DFT results

Q: What does r²SCAN give for the (110) facet of Ge2ON2 [Cmc2_1]?
A: The ionization potential is 6.80 eV.

Task: estimate the r²SCAN result for the (001) facet of PdTi3O7 [P2_1/m].
Answer: ionization potential 6.24 eV

Q: What does r²SCAN give for the (111) facet of Sc3InO6 [Ibca]?
A: The ionization potential is 6.36 eV.

Q: What does r²SCAN give for the (110) facet of CsTaW2N6 [I4_1/amd]?
A: The ionization potential is 4.58 eV.

Task: estimate the r2SCAN+rVV10 result for the (101) surface of CsHfO2F [P4/mmm].
Answer: ionization potential 5.53 eV

Q: What does r²SCAN give for the (001) surface of CaLu2O4 [Pnma]?
A: The ionization potential is 5.60 eV.

Q: What does r2SCAN+U give for the (100) facet of LiFe2AlRh2O8 [P4_32_12]?
A: The ionization potential is 5.09 eV.

Task: estimate the r²SCAN result for the (10-10) facet of La2WO6 [P31c].
Answer: ionization potential 5.61 eV

Task: estimate the r²SCAN result for the (100) facet of Ba4PdSb2 [I-42d].
Answer: ionization potential 3.07 eV

Q: What does r²SCAN give for the (110) facet of Ba3Si4H2 [C2/c]?
A: The ionization potential is 3.85 eV.

Q: What does r²SCAN give for the (001) facet of Cu2ZnGeTe4 [I-42m]?
A: The ionization potential is 4.72 eV.

Q: What does r²SCAN give for the (0001) facet of LaGa2AlN4 [P3_121]?
A: The ionization potential is 3.58 eV.

Task: estimate the r2SCAN+U result for the (001) facet of K2ZnV2O7 [P-42_1m].
Answer: ionization potential 4.52 eV

Q: What does r2SCAN+rVV10 give for the (100) facet of Tl2SiTe4 [P2_1/c]?
A: The ionization potential is 4.85 eV.

Task: estimate the r²SCAN result for the (001) facet of CuAl3As2Te2 [P-4m2].
Answer: ionization potential 5.60 eV

Task: estimate the r²SCAN result for the (011) facet of K2SnSi3O9·H2O [P2_1/c].
Answer: ionization potential 5.37 eV

Task: estimate the r²SCAN result for the (111) surface of ZrSnTe3 [Fddd].
Answer: ionization potential 5.14 eV

Q: What does r2SCAN+rVV10 give for the (11-20) surface of HfGe4S6 [R3c]?
A: The ionization potential is 5.49 eV.

Task: estimate the r²SCAN result for the (010) surface of NaCoPtO4 [Pmmn] (no spin).
Answer: ionization potential 2.46 eV

Task: estimate the r2SCAN+rVV10 result for the (010) facet of KFeAlH6 [C2/m] (no spin).
Answer: ionization potential 4.64 eV

Q: What does r2SCAN+rVV10 give for the (101) facet of NaBiSe2 [P4_12_12]?
A: The ionization potential is 4.93 eV.

Q: What does r2SCAN+U give for the (102) facet of BaCu2GeO4 [I4_1/acd]?
A: The ionization potential is 5.28 eV.

Q: What does r²SCAN give for the (100) surface of Sc2GeO5 [C2/c]?
A: The ionization potential is 6.79 eV.

Q: What does r²SCAN give for the (211) facet of HfSnO4 [P2_1/c]?
A: The ionization potential is 7.11 eV.

Task: estimate the r²SCAN result for the (11-20) facet of Zr2Co2GeTe [R3m] (no spin).
Answer: ionization potential 3.79 eV

Task: estimate the r2SCAN+rVV10 result for the (100) facet of NdOF [Pnma] (remark: 4f levels left out).
Answer: ionization potential 6.16 eV

Task: estimate the r2SCAN+rVV10 result for the (010) facet of Na2MgSiS4 [Pc].
Answer: ionization potential 5.75 eV

Q: What does r2SCAN+rVV10 give for the (100) facet of HfSnS3 [P2_1/c]?
A: The ionization potential is 5.32 eV.

Q: What does r²SCAN give for the (112) surface of AlAsO4 [Cmcm]?
A: The ionization potential is 8.11 eV.

Q: What does r2SCAN+rVV10 give for the (0001) facet of Sb2TeSe2 [R-3m]?
A: The ionization potential is 5.41 eV.

Q: What does r²SCAN give for the (11-20) surface of La3Cu3BiAs3 [R3c]?
A: The ionization potential is 4.38 eV.

Task: estimate the r2SCAN+rVV10 result for the (010) surface of KBiO2 [C2/c].
Answer: ionization potential 4.01 eV